[PBEsol] Hf2SnGeO8 [Cmmm]: bulk elastic modulus = 217 GPa
[r2SCAN] Al5Ga3N4As4 [Cm]: bulk elastic modulus = 103 GPa
[HSE06] SrCa4Mg [P4/mmm]: bulk elastic modulus = 17 GPa
[PET-OMAD-S (machine-learned potential)] MgCd2Hg2S5 [C2/m]: bulk elastic modulus = 73 GPa
[PBEsol] Y3Zn2Ga [P-3m1]: bulk elastic modulus = 70 GPa
[Stillinger-Weber (force field)] Cd4SSeTe2 [P-4m2]: bulk elastic modulus = 48 GPa
[PBEsol] W2Ru [P-3m1], on the lattice of V2Ru: bulk elastic modulus = 574 GPa
[PET-OMAD-S (machine-learned potential)] Hg3Sn3Se4Te2 [C2/m]: bulk elastic modulus = 56 GPa
[PET-OMAD-S+D3(BJ) (machine-learned potential)] ZrPt2SSe5 [Cm] (remark: doubtful: it relaxed to a cell whose proportions differ from the given one's by over 8%): bulk elastic modulus = 54 GPa
[MACE-MPA-0+D3(BJ) (machine-learned potential)] Ag2CdSnSe3Te [Cm]: bulk elastic modulus = 44 GPa
[PBEsol] MnAl2 [P4/mmm], same cell size and shape as MnGa2: bulk elastic modulus = 102 GPa
[BLYP] MgZn3Se4 [P-4m2]: bulk elastic modulus = 56 GPa